r²SCAN run on a-InGaZnO4 obtained at a quenching rate of 3 K ps⁻¹, Ga atom (with a share of the trapped electrons; neighbours O at 1.86, 1.89 and 2.14 Å; nearest metal Zn at 2.49 Å; 1.63 Å from the defect) at an O vacancy (charge 0; the missing O was bonded to 1 In, 1 Ga and 2 Zn; nearest metals Ga at 1.6 Å, Zn at 1.9 Å, Zn at 2.5 Å, In at 2.5 Å and Ga at 3.5 Å) (remark: not checked against measurements; a learned potential made the glass; with the core hole its sign may differ) finished: ΔEB(Ga 1s, initial state) with respect to the pristine-film Ga average = -0.28 eV, initial-state Ga 1s core-level shift (CLS) from the same atom's binding energy in the pristine structure = -0.16 eV